First-principles data

## thermally driven ALD of Ru on Ru(0001) with ruthenium 2,4-pentanedionate, Ru(C5H7O2)3, followed by Al(CH$_{3}$)$_{3}$, doses: 10 Pa for 2 s then 100 Pa for 10 s, with 5 s purges, acac: acetylacetonate
a mean-field microkinetic model on rev-vdW-DF2 (worse than guessing on published processes) results
remark: this model missed its lab check; the model has no sink for the precursor's carbon, so any that stays limits growth; the cycles deposit an excess of the co-reactant's metal, with solid C favoured; the co-reactant alone keeps depositing its own metal
net Ru growth per cycle (400 °C): 0.00 atoms/nm²